Within ωB97M-V/C-PCM//B3LYP-D4, OH⁻ attack in water that cleaves the Ge–O bond of Ge(OH)F2-OSiH3 (a molecular model of SiGe oxide) (with 3 extra explicit water molecules and 1 M etchant, via an associative route) (remark: this method missed its lab check) is found to have a Gibbs energy barrier at 25 °C (largest rise from the reactants or any minimum reached first) of 57.6 kJ/mol and a log10 of the Eyring rate per bond in s⁻¹ (25 °C, 1 mol/L of etchant) of 2.7. the aqueous cleavage of the Si-O bond of Si(OH)3-OC2H5 (a cluster model of deposited SiO2) by water (3 further explicit waters, in pure water, an alternative to the lowest path found, associative path) was studied in ωB97M-V/C-PCM//B3LYP-D4 (remark: this method missed its lab check), where its Gibbs energy barrier at 25 °C (largest rise from the reactants or any minimum reached first) equals 102.5 kJ/mol.